Computed values

[BEEF-vdW] As2 Ni2 U1(100) surface (#129), slab thickness = 8.3 Å: magnetic moment = 0.5 μB per atom
[r2SCAN] Ru2Co (P-3m1): magnetic moment = 0.8 μB per atom
[r2SCAN] Co1 Rh1(001) surface (#12), slab thickness = 17.3 Å: magnetic moment = 1.5 μB per atom
[optPBE-vdW] NpI3 (neptunium triiodide) (#176), (0001)-oriented surface, slab thickness = 9.1 Å (remark: not the ground state): magnetic moment = 1.0 μB per atom
[LDA] MoSi3C4 (Fmm2): magnetic moment = 0.0 μB per atom
[vdW-DF-cx] La1 Mn1 O6 Sb1(11-20) surface (#149), slab thickness = 10.2 Å: magnetic moment = 0.3 μB per atom
[MS-PBEl] Cl6 Mn1 Rh1 (#5), two-dimensional structure, 2L: magnetic moment = 0.5 μB per atom
[PBEsol] Co1 Mn2 Zn1(110) surface (#99), slab thickness = 4.0 Å: magnetic moment = 1.9 μB per atom
[r2SCAN] FeCoSi, (010) film, about 7 Å thick, with Zr for the outermost Co (remark: doubtful): magnetic moment = 0.8 μB per atom
[PBEsol] Co2 Sn1 U2(100) surface (#127), slab thickness = 10.8 Å: magnetic moment = 0.2 μB per atom
[HSE06] As1 Fe2 Ni1 (#82): magnetic moment = 1.4 μB per atom
[HLE16] As1 Cu1 F5 (#15), two-dimensional structure, 2L (remark: not the ground state): magnetic moment = 0.0 μB per atom